Calculated properties

crystal  case  method  remark  IR intensity per cell with the field normal to the surface [km/mol]
clean Si(001)-(2×1) surface  band of the bend of SiH bonded to three Si (2 modes per cell) at the reacting site after the step Si2H6(g) → Si2H5* + H* (at neighbouring atoms of two dimers in one row (bare Si and bare Ge)), computational cell 2.4 nm² in area  DFT-PBEsol  not checked against measurements; the product may have lower forms  0.1
amorphous InGaZnO$_4$ surface carrying 6.9 × 10¹⁴ OH/cm²  band of the bend of OH bonded to Ga (the lower in wavenumber of 2 such; one mode per cell) at the reacting site before the step O-H* + O-ZnEt* → (O)2Zn* + C2H6 (earlier: ZnEt2 binds at O-H and loses Et as C2H6), computational cell 1.2 nm² in area  r²SCAN+rVV10  not checked against measurements; one small patch, and a learned potential made the glass  19